Calculations on the point defect V_C^0 in CGe5Si6 in Pmm2, no. 25 (48-atom cell, from the pure elements) with PET-OMAD-S (machine-learned potential) yield an energy of formation of 0.40 eV.
Calculations on the (110) surface of zinc-blende AlP in F-43m (15.6 Å film) with PBEsol (remark: doubtful: it includes the strain energy of another functional's geometry) yield a surface formation energy of 0.99 J m-2.
With PBE+D3(BJ), we obtain for a 2D form of β-MoTe2 (1 layer) an electronic density of states near the Fermi level (within about 0.2 eV) of 0.257 states/eV per atom.
With PBEsol+D3(BJ), we obtain for the chalcopyrite AgGaSe2(110) surface in I-42d, no. 122 (4.3 Å film) a CBM depth below vacuum of 3.90 eV.
Calculations on Ta substituting for Nb in NbMoC2 in P-3m1 (25% Ta) with AM05 yield an electronic density of states near the Fermi level (within about 0.4 eV) of 0.616 states/eV per atom.
With HSE06, we obtain for the point defect V_Zr^0 in ordered Hf0.5Zr0.5O2 in P-42_1m, no. 113 (24-atom cell) a calculated widest band gap in the vicinity of the Fermi level of 2.474 eV, a calculated gap between the highest occupied and lowest unoccupied levels of 0.404 eV, a M_tot per cell of 4 Bohr magnetons and a largest local spin magnetic moment μ_spin of 1.072 Bohr magnetons.
With PBEsol, we obtain for the Al2Cu(110) surface in Pmmm, no. 47 (6.5 Å film) an electronic density of states near the Fermi level (within about 0.2 eV) of 0.416 states/eV per atom.
With LDA, we obtain for Fe6Ge3Si3Zr in P3m1, no. 156 (remark: not the ground state; doubtful: it includes the strain energy of another functional's geometry) a ΔEf of -0.50 eV/atom.